compound, space group, case, method, remark, principal component of A(¹⁷O) with the smallest absolute value [MHz], ¹⁷O A-tensor eigenvalue of intermediate magnitude [MHz], largest-magnitude principal value of the ¹⁷O hyperfine tensor [MHz], core-polarisation term of the isotropic ¹⁷O HFCC [MHz]
α-Al2O3, R-3c, "Ge on Al's site next to Si on Al's site, charge +1, spin 1/2, about C1 symmetry, nucleus: O with 3 Al at 1.85 to 1.95 Å and 1 Ge at 2.14 Å, 2.14 Å from the atom with the most spin", HSE06, this charge is never the stable one, -52.4, -52.4, -87.7, 8.70
rutile germanium(IV) oxide, P4₂/mnm, "Ge-site Cr, charge -1, spin 3/2, about D2h symmetry, nucleus: O with 2 Ge at 1.84 Å and 1 Cr at 1.96 Å, 1.96 Å from the atom with the most spin, mean of 2 alike", HSE06, -, 2.93, 5.47, 5.64, 0.05